1. heavily vanadium-doped ZnO (P63mc, 2.78% of the zinc replaced, 1.2×10²¹ dopant atoms/cm³), host at its undoped r2SCAN lattice constants, with an ordered array of neutral impurities: r²SCAN (remark: the same calculation in HSE06 missed its lab check) change from spin-orbit coupling in the optical effective mass (undoped host with as many electrons in rigid bands) 0.0 %
2. F-43m phase of BAs with Ge-for-As substitution at 3.12% of the As positions (doping level 1.1×10²¹ cm⁻³), regularly spaced neutral dopants, constrained to the pristine r2SCAN cell, no SO coupling: r²SCAN (remark: not checked against measurements) band velocity relative to the undoped band's (corrected for the array's band folding, at the Fermi surface) 0.99, spectral weight kept by the unfolded band (at the Fermi surface) 94 %, share of the band on Ge (at the Fermi surface) 5.1 %, share of the band on the replaced atom before doping (at the Fermi surface) 1.7 %
3. Rh_Ta in ε-TaN(101̄1) (N termination, site depth 0.9 Å): BEEF-vdW on rescaled rev-vdW-DF2 geometries (remark: the same calculation in rev-vdW-DF2 missed its lab check on pure metals; a host atom moved far off its site) substitution energy (Rh taken from solid Rh, Ta returned to solid Ta) 1.69 eV, segregation energy (from the like site 3.3 Å deep, negative if this site is favored) -1.31 eV
4. reaction Ru(dmpd)2(g) + 7/6 O2(g) → Ru(s) + 11/6 Hdmpd(g) + 7/6 CO2(g), Hdmpd: 2,4-dimethyl-1,3-pentadiene, dmpd: 2,4-dimethylpentadienyl: ωB97M(2) with measured sublimation enthalpies (remark: the same calculation in ωB97M-V missed its lab check) reaction enthalpy at 298 K -5.31 eV
5. rutile tin dioxide (space group P4₂/mnm), N_{O}, overall spin moment 2 μB when the defect charge is +3, 1 μB when it is +2: HISS + one-dimensional multiphonon theory with HSE06 coupling (remark: it has rearranged away from the named sites; one charge is never the lowest (negative U); the repulsion is overstated; such values missed their lab check badly, and real capture can be far faster) direct multiphonon capture cross-section at 300 K (hole capture at charge +2) 4.8e-21 cm²
6. amorphous InGaZnO₄ with a surface OH density of 6.9 nm⁻², band of the antisymmetric Si-C stretch of CH3 bonded to Si (mixed with the rock of CH3 bonded to Si; 2 modes per cell) at the reacting site after the step O-H* + SiMe3(NMe2) → O-SiMe3* + HNMe2, simulation cell of 1.2 nm²: rev-vdW-DF2 (remark: one small patch, and a learned potential made the glass; the product may have lower forms) mean length of the stretching bonds 1.879 Å
7. non-crystalline In–Ga–Zn oxide with [In]:[Ga]:[Zn] = 4:2:3, In atom (with a share of the trapped electrons; neighbours O at 2.15, 2.17, 2.18, 2.22 and 2.38 Å; nearest metal In at 3.16 Å; 1.99 Å from the defect) at an O vacancy holding one H (charge -1; as H on metal; the missing O was bonded to 3 In and 1 Zn; nearest metals In at 2.0 Å, In at 2.0 Å, Zn at 2.3 Å, In at 2.7 Å and Zn at 3.2 Å): r²SCAN (remark: not checked against measurements; a learned potential made the glass; it may ionize in a larger cell; metals trap two of the electrons, and in HSE06 such forms are almost never as stable as charge +1; without the cell's charged background, about 0.2 eV higher per unit of positive charge; with the core hole its sign may differ) initial-state In 1s binding-energy shift (relative to its element's mean in the defect-free film) -0.26 eV, initial-state In 1s binding-energy shift (relative to the same atom without the defect) 0.29 eV
8. diamond cubic silicon (space group Fd3̄m), Sn_{Si}-Zn_{Si} complex, overall spin moment 1 μB when the defect charge is -1, 0 μB when it is -2: r2SCAN + one-dimensional multiphonon theory with HSE06 coupling (remark: from an extrapolated curve; other routes probably dominate; such values missed their lab check badly, and real capture can be far faster) direct multiphonon capture cross-section at 300 K (hole capture at charge -2) 9.4e-23 cm²
9. surface dissociation step O₂(ad) → 2 O(ad) on rhodium(211) with a pre-existing chlorine coverage of 5.6 atoms per nm², A = 1.07 nm²: harmonic transition-state theory on rev-vdW-DF2 (remark: this method missed its lab check on clean surfaces' barriers; any barrier to entering the layer is left out; the saddle is mainly another motion than the bond's breaking) log10 of the reaction probability per collision from the gas (300 °C, if the layer doesn't block it) 0.0
10. ordered Hf₀.₅Zr₀.₅O₂ (space group Pc), W_{Hf}-Hᵢ complex, polar orthorhombic phase, Hf and Zr in alternate (001) planes, charge -1, spin 1, about C1 symmetry, nucleus: Hf with 7 O at 2.04 to 2.28 Å, 3.34 Å from the atom with the most spin: DD-PBE0 on HSE06 geometries (remark: hardly checked against measurements for such a metal; the isotropic part lacks core polarization) isotropic ¹⁷⁷Hf hyperfine coupling a 4.50 MHz, axial ¹⁷⁷Hf hyperfine coupling b (A∥ = a + 2b) 0.29 MHz
11. unsupported 6-cation-layer HfO₂ (1̄11) slab cleaved from the monoclinic P21/c phase, with 2 H2O taken up on each face, doped with 1 Al for Hf and 1 interstitial H per 44 Å² cell, dopants in the middle layers: r2SCAN+rVV10 (remark: not checked against measurements; sensitive to the arrangement of H) magnitude of the change on doping in the vacuum-level step 0.23 eV
12. amorphous InGaO_x (In/Ga = 1/5), Ga atom (bonded to 4 O; 3.85 Å from the defect) at interstitial H (charge -1; as a hydroxyl; nearest metals Ga at 2.2 Å, Ga at 2.3 Å, Ga at 2.3 Å, Ga at 2.6 Å and Ga at 2.7 Å): r²SCAN (remark: such values missed their lab check; a learned potential made the glass; metals trap two of the electrons, and in HSE06 such forms are almost never as stable as charge +1; includes a lasting rearrangement of the glass) quadrupole coupling C_Q of ⁷¹Ga -16.3 MHz, field-gradient asymmetry η 0.36